Calculated properties

crystal, case, functional, remark, E_seg vs. substitutional solute in bulk Rh (E_seg < 0: segregation favored) [eV]
Ag at the Σ5 symmetric tilt grain boundary on the (310) plane with [001] tilt axis in fcc Rh, "substitutional at a Rh site 2.3 Å from the GB plane, one solute per 0.91 nm²", DFT-r2SCAN, this method missed its lab check, -0.12